First-principles data

r²SCAN predicts that Co2SnPb3 [Fmm2] (remark: doubtful: the cell and its end members may not have kept one structure) has an energy of mixing from CoSn2 and CoPb2 in the I4/mcm structure of 18.92 meV/atom.